First-principles data

hydroxylated α-cristobalite SiO2(101) (single silanols, 4.9 OH/nm²), band of the Si-O stretch of OH bonded to Hf and Si (one mode per cell) at the reacting site after the step O-SiMe3* + HfCl4 → O-HfCl3* + SiMe3Cl (earlier: SiMe3(NMe2) binds at O-H and loses NMe2 as HNMe2), 1.6 nm² supercell; rev-vdW-DF2 (remark: the product may have lower forms); average length of the stretching bonds 1.688 Å